{"compound": "LaTeF", "space_group": "P63/mmc", "system": "(10-10) surface", "method": "r²SCAN+rVV10", "ionization potential (IP) [eV]": 4.72}
{"compound": "Rb2CdSnS4", "space_group": "C2/c", "system": "(001) surface", "method": "r2SCAN", "ionization potential (IP) [eV]": 5.21}
{"compound": "zeta-vanadium pentoxide(201)", "space_group": "C2/m, no. 12", "method": "r2SCAN", "ionization potential (IP) [eV]": 8.66}
{"compound": "ScH2I(0001)", "space_group": "P-3m1, no. 164", "method": "r2SCAN", "ionization potential (IP) [eV]": 4.29}
{"compound": "Be2GaPN4", "space_group": "Pc", "system": "(010) surface", "method": "r2SCAN", "ionization potential (IP) [eV]": 5.81}
{"compound": "NaSn2I4Br(110)", "space_group": "Cmcm, no. 63", "method": "r2SCAN", "ionization potential (IP) [eV]": 5.85}
{"compound": "PdPtS4", "space_group": "P21/c", "system": "(001) surface", "method": "r²SCAN+rVV10", "ionization potential (IP) [eV]": 5.24}
{"compound": "Sr2IrVO6(100)", "space_group": "I4/m, no. 87", "method": "r²SCAN+U", "ionization potential (IP) [eV]": 4.74}